Computed values

DFT-PBEsol gives NbPd2Al (space group P4/mmm) a ΔE_f of -0.63 eV/atom.
DFT-HSE06 gives Mg5Pd4Ni (space group P4/mmm) (remark: doubtful: it includes the strain energy of another functional's geometry) a ΔE_f of -0.73 eV/atom.
DFT-r2SCAN predicts that CaAuAs (space group P-62m) has a ΔE_f of -0.93 eV/atom.
DFT-r2SCAN predicts that HfTa2NbC3 (space group R3m) has a ΔE_f of -0.69 eV/atom.
DFT-r2SCAN predicts that LaPd6Bi (space group P4/mmm) has a ΔE_f of -0.51 eV/atom.
DFT-PBEsol predicts that Y4PdCu2Zn (space group R-3m) has a ΔE_f of -0.42 eV/atom.
MS2 predicts that PbZn4Se5 (space group I-4m2) (remark: doubtful: it includes the strain energy of another functional's geometry) has a ΔE_f of -0.53 eV/atom.
DFT-PBEsol gives AuSnSb (space group C2) a ΔE_f of -0.06 eV/atom.
DFT-PBEsol gives EuCuAs (space group P4/nmm) a ΔE_f of -0.82 eV/atom.
DFT-PBEsol gives Hf5Se4 (space group I4/m) a ΔE_f of -1.02 eV/atom.
r²SCAN-L gives Pt3Ag5 (space group Cmmm) a ΔE_f of -0.01 eV/atom.
DFT-PBEsol gives Fe4IrGa5 (space group P4/mmm) a ΔE_f of -0.20 eV/atom.